DFT results

[linear response in r2SCAN] tetragonal YZr₄Ru₅ in #123: electron-phonon coupling λ = 0.12
[r2SCAN, of the electrons alone, at long wavelengths] monoclinic Li₁₁TiP₅ in #8: birefringence = 0.200, refractive index = 2.768